With WC, we obtain for Hf4C3N in Pm-3m, cubic (remark: doubtful: it includes the strain energy of another functional's geometry) a mixing enthalpy with respect to Fm-3m HfN and Fm-3m HfC of -55.35 meV atom⁻¹.
Calculations on Hf3CN2 in Immm with SCAN (remark: doubtful: it includes the strain energy of another functional's geometry) yield a mixing enthalpy with respect to Fm-3m HfN and Fm-3m HfC of -66.08 meV atom⁻¹.